DFT results

Crystal & Symmetry & System & Method & Perpendicular strain ε_⊥ along the (0001) normal [%] \\
\hline
WMoSTe3 & P3m1 & +2% biaxial strain in the (0001) plane & rev-vdW-DF2 & -0.977 \\
Sc2InAl2N5 & R-3m & +3% biaxial strain in the (0001) plane & PBEsol & -1.195 \\
Li2TiWF12 & R-3m & +3% biaxial strain in the (0001) plane & PBE+D3(BJ) & -2.071 \\
ε-tantalum mononitride & P-62m & +3% biaxial strain in the (0001) plane & PBEsol & -1.248 \\
Ga4TeSeS2 & P3m1 & +1.6% biaxial strain in the (0001) plane & PBE+D3(BJ) & -0.980 \\
Ta4WC5 & R-3m & -0.75% biaxial strain in the (0001) plane & PBE & 0.632 \\
zirconium(IV) telluride (ZrTe2) & P-3m1 & -2% biaxial strain in the (0001) plane & PBE+D3(BJ) & 1.025 \\
hexagonal gadolinium(III) oxide & - & -1% biaxial strain in the (0001) plane & PBEsol & 1.164 \\
Cu6GaBi & P-6m2 & +0.5% biaxial strain in the (0001) plane & PBE & -0.542 \\
GeSc2TiO6 & R3 & +1% biaxial strain in the (0001) plane & LDA & -1.309 \\
Co4Al3Si & R3 & +1.6% biaxial strain in the (0001) plane & PBE & -1.012 \\
Ti4HfCN4 & R3m & -1.5% biaxial strain in the (0001) plane & LDA & 1.113 \\
SiGe & R-3m & +1.5% biaxial strain in the (0001) plane & PBEsol & -0.612 \\
WMoS4 & R3m & +1.2% biaxial strain in the (0001) plane & PBE+D3(BJ) & -0.624 \\
PbSbAsO6 & P312 & +1.2% biaxial strain in the (0001) plane & PBEsol & -1.242 \\
Al4HfZrC5 & R3m & +1.2% biaxial strain in the (0001) plane & PBEsol & -0.528 \\
InGaO3 & R32 & -1.5% biaxial strain in the (0001) plane & PBE & 1.345 \\
Mo2S3Se & P3m1 & +3% biaxial strain in the (0001) plane & PBE+D3(BJ) & -1.015 \\
CdI2-type ferrous iodide & - & +2% biaxial strain in the (0001) plane & rev-vdW-DF2 & -1.235 \\
CuPt-ordered InGaSb2 & - & +2% biaxial strain in the (0001) plane & PBEsol & -1.167 \\
Ga4C & R-3m & -1% biaxial strain in the (0001) plane & r2SCAN & 0.493 \\
BaSrTi2O6 & R3m & +1% biaxial strain in the (0001) plane & PBEsol & -0.427 \\
In2GaAlO4 & P-31m & -1% biaxial strain in the (0001) plane & PBE & 0.213 \\
lanthanum yttriate (LaYO3) & P3m1 & +2.4% biaxial strain in the (0001) plane & PBE & -2.725 \\